Computed values

Crystal  Space group  System  Method  Result
lutetium scandium antimonide Lu3ScSb4  Pm-3m, #221  +1.5% uniaxial strain parallel to [111]  PET-OMAD-S+D3(BJ) (machine-learned potential)  strain energy per atom -0.198 meV per atom; σ (uniaxial, tension positive) -0.142 GPa
PtGaAlCu6O8  F-43m, #216  -  HSE  max. atomic spin moment m_s 0.757 μB